Formula, System, Theory, Remark, Overall reaction energy per atom removed [eV]
fluorinated (-111) surface of monoclinic ZrO2 with 18.0 F atoms per nm², "reaction Zr* + 4 F* + C2H6(g) → Zr vacancy + ZrF3(C2H5)(g) + HF(g) at a top Zr atom (originally bonded to 6 F; already out on the surface, 6.4 Å from its lattice site), restructured surface, 1.33 nm² supercell", ωB97M-V//r2SCAN+rVV10, "r2SCAN+rVV10 missed its lab check on which materials etch; the surface has many rebuilt forms, and lower ones may exist; the surface is metastable, as it has a lower form", 4.95
(01-12) face of α-AlF3 after addition of one AlF3 formula unit, "reaction Al* + 3 F* + 3 NH3(g) → Al(NH2)3(g) + 3 HF(g) at the added Al atom (originally bonded to 5 F), in-plane supercell area: 1.92 nm2", RPBE//r2SCAN+rVV10, r2SCAN+rVV10 missed its lab check on which materials etch, 4.83